We ran rev-vdW-DF2 on the formation of HfN* and I* from adsorbed HfNI on (100)-oriented HfN with Hf/N surface termination (remark: the saddle has no imaginary mode on a rigid slab; the program warned about an electronic state; the saddle is mainly another motion than the bond's breaking) and found that its stretched Hf-I bond length in the TS geometry (bond breaking) is 5.57 Å, its net QTAIM charge on the adsorbate in the transition state is -1.04 e and its ZPE correction to the forward barrier is -0.01 eV.

When gaseous CrO2F (name: fluorodioxochromium) is calculated with CCSD(T)//ωB97X-D3(BJ) (remark: not checked against measurements; a large triples correction; spin-contaminated), the first vertical ionization energy is 10.69 eV and the IE_ad is 10.51 eV.

When the gas-phase ion-pair dissociation e⁻ + CH₂FBr → CH₂Br⁺ + F⁻ + e⁻ is calculated with CCSD(T)//ωB97X-D3(BJ) (remark: not checked against measurements), the 0 K thermochemical limit for the reaction is 9.86 eV.

We ran ωB97M-V//ωB97X-D3(BJ) on gaseous C6H5Br (name: bromobenzene) and found that its Br 4p character of the excess-electron orbital in the relaxed anion is 47 %, its C 2p character of the excess-electron orbital in the relaxed anion is 37 %, its C 2s character of the excess-electron orbital in the relaxed anion is 10 % and its root-mean-square (RMS) radius of the orbital occupied by the extra electron in the geometry-optimized anion is 2.0 Å.

We ran r2SCAN+SOC + Boltzmann transport on Co₂ZrSi₂ in I4/mmm (remark: the same calculation in r2SCAN missed its lab check) and found that its phonon-limited electrical resistivity along a at 295 K is 17.6 μΩ cm, its electron-phonon resistivity at 295 K along [001] is 7.50 μΩ cm and its average electrical resistivity over crystal directions at 295 K, phonon scattering only is 12.1 μΩ cm.

We ran PBEsol + non-self-consistent spin-orbit coupling on rescaled r2SCAN geometries on a free-standing (111) slab, 1.91 nm thick, of Au in Fm3̄m (8 atomic layers) and found that its density of states at the Fermi level is 0.319 states/(eV atom).

We ran TASK on r2SCAN geometries on In-site-doped InGaZnO₄ (R3m, Si/(Si + In) = 4 at.%, N_Si = 4.9×10²⁰ cm⁻³) (crystal with Ga and Zn in separate layers, periodic array of neutral dopants, at the undoped r2SCAN lattice, no spin-orbit coupling) (remark: not checked against measurements) and found that its relative band velocity at EF (doped/undoped, with the dopant-array band-folding correction) is 0.99, its spectral weight retained by the unfolded band at EF is 98 %, its Si contribution to the band at the Fermi level is 0.5 % and its pre-doping band weight on the replaced atom at EF is 1.1 %.

When an adsorbed antimony cluster of 4 atoms on clean AlN(101̄0) (unreacted with the surface) is calculated with rev-vdW-DF2 (remark: the same calculation in r2SCAN+rVV10 missed its lab check), the energy of the heaped or upright form less the flat-lying form is 1.34 eV.

We ran PBEsol ΔSCF on r2SCAN+rVV10 geometries on an N atom (in C6H18HfN3; bonded to 2 C and Hf; one of 3 alike) of the adsorbed product of the step O-H* + Hf(NMe2)4 → O-Hf(NMe2)3* + HNMe2 on dimerized (100) face of Si₀.₅Ge₀.₅, each dimer carrying OH on its silicon atom and H on its germanium atom, with the OH groups zigzagging from side to side along the row (coverage 0.82 per nm²) (remark: its lab check passed, but had no case like this; one random arrangement of the alloy; the product may have lower forms) and found that its N 1s XPS peak position on a binding-energy scale zeroed at the adsorbate-free surface's vacuum level and calibrated with one measured line is 402.57 eV.

When Cr_Mo–H_ad complex in free-standing monolayer 2H-MoS₂ is calculated with r2SCAN+rVV10, the preferred charge state when the Fermi level lies at the middle of the band gap is 0.00 e.

We ran HSE06 on a single tin atom adsorbed on a suspended GaS monolayer (remark: such values missed their lab check) and found that its (-1/0) thermodynamic transition level above the valence band edge is 2.85 eV, its (-1/0) thermodynamic transition level below the conduction band edge is 0.39 eV and its (0/-1) charge transition level relative to the vacuum level is -3.92 eV.

When an O atom (bonded to 1 In, 2 Ga and 1 Zn; 2.75 Å from the defect) at interstitial H (charge -1; as H on metal; nearest metals Ga at 1.6 Å, Ga at 2.6 Å, In at 2.7 Å, Zn at 2.9 Å and Ga at 3.0 Å) in amorphous InGaZnO₄ is calculated with r²SCAN (remark: not checked against measurements; a learned potential made the glass; usually not the lowest form at this charge; without the cell's charged background, about 0.2 eV higher per unit of positive charge; with the core hole its sign may differ), the O 1s BE shift (initial state only) vs. mean O BE of the defect-free film is 0.37 eV and the initial-state chemical shift of the O 1s XPS binding energy from the same atom's defect-free value is -0.11 eV.

When HCl on unpassivated InP(110) (coverage 0.68 per nm², intact) is calculated with r2SCAN+rVV10 (remark: this method missed its lab check; at best metastable, as a reacted form is lower in r2SCAN+rVV10), the adsorption energy (negative if bound) is -0.37 eV.

We ran one-shot HSE06 on r2SCAN+rVV10 orbitals and geometries on a free-standing (011) film of 8 cation layers cut from polar orthorhombic (Pca21) ZrO2 (polar axis c, with 3 NH3 taken up on each face per 38 Å² cell) (remark: not checked against measurements; includes the effect of the field from its faces' net charge; it may have no barrier to the lower form; only metastable) and found that its slab energy in excess of the bulk crystal and free NH₃ at 0 K, divided by the total area of both surfaces is 0.545 J/m^2 and its energy with respect to the bulk monoclinic (P21/c) phase and isolated NH₃ at 0 K is 223.3 meV per cation.

When CH₄ on Co/Si-terminated CoSi(100) is calculated with detailed balance with unit sticking on rev-vdW-DF2 (remark: this method missed its lab check on binding energies), the base-10 logarithm of the desorption rate constant in s⁻¹ at 200 °C is 11.5, the base-10 logarithm of the desorption rate constant in s⁻¹ at 300 °C is 11.8 and the base-10 logarithm of the desorption rate constant in s⁻¹ at 400 °C is 11.9.

When B(Y) in cubic Y₂O₃ (on the 8a site with 6 O neighbours at a mean 2.28 Å) is calculated with r²SCAN (remark: this charge state isn't settled), the Q_Bader(B), q = -1 is 2.40 e and the Q_Bader(B), q = -2 is 2.39 e.